intermetallic Li2AgSn [Fm-3m, No. 225] by LAK -> D(E) averaged from about 0.4 eV below to about 0.4 eV above E_F 0.276 states/eV per atom